formula & symmetry & system & method & result \\
\hline
GaIrFeMn & No. 216 & Mössbauer signal from 193Ir nuclei & r2SCAN & quadrupole splitting ΔE_Q of Ir 0.66 mm/s; V_zz at the Ir nucleus 4.29 ×10²¹ V/m²; iridium electric field gradient (EFG) asymmetry parameter 0.00 \\
IrV2N & No. 160 & Mössbauer signal from 193Ir nuclei & r2SCAN & quadrupole splitting ΔE_Q of Ir -2.18 mm/s; V_zz at the Ir nucleus -14.1 ×10²¹ V/m²; iridium electric field gradient (EFG) asymmetry parameter 0.00 \\
SnIn2PdIr2Y3 & No. 38 & Mössbauer signal from 193Ir nuclei & r2SCAN & quadrupole splitting ΔE_Q of Ir 5.64 mm/s; V_zz at the Ir nucleus 36.3 ×10²¹ V/m²; iridium electric field gradient (EFG) asymmetry parameter 0.22 \\
Ga3AuCa3 & No. 12 & Mössbauer signal from 197Au nuclei & r2SCAN & quadrupole splitting ΔE_Q of Au 2.06 mm/s; V_zz at the Au nucleus 19.4 ×10²¹ V/m²; gold electric field gradient (EFG) asymmetry parameter 0.05 \\
IrY4 & No. 87 & Mössbauer signal from 193Ir nuclei & r2SCAN & quadrupole splitting ΔE_Q of Ir 0.88 mm/s; V_zz at the Ir nucleus 5.69 ×10²¹ V/m²; iridium electric field gradient (EFG) asymmetry parameter 0.00 \\
In2AuTe & No. 31 & Mössbauer signal from 197Au nuclei & r2SCAN+rVV10 & quadrupole splitting ΔE_Q of Au -2.13 mm/s; V_zz at the Au nucleus -20.1 ×10²¹ V/m²; gold electric field gradient (EFG) asymmetry parameter 0.04 \\
V2IrKO8 & No. 12 & Mössbauer signal from 193Ir nuclei & r2SCAN & quadrupole splitting ΔE_Q of Ir -1.96 mm/s; V_zz at the Ir nucleus -11.9 ×10²¹ V/m²; iridium electric field gradient (EFG) asymmetry parameter 0.66 \\
Ir4YCaGe4 & No. 123 & Mössbauer signal from 193Ir nuclei & r2SCAN & quadrupole splitting ΔE_Q of Ir 0.13 mm/s; V_zz at the Ir nucleus 0.84 ×10²¹ V/m²; iridium electric field gradient (EFG) asymmetry parameter 0.07 \\